[r2SCAN] Ni5Pt3Pd6Al2 intermetallic (C2, No. 5): mean nearest-neighbour (NN) distance of platinum for a coordination number of 12 = 2.686 Å, mean nearest-neighbour (NN) distance of nickel for a coordination number of 12 = 2.671 Å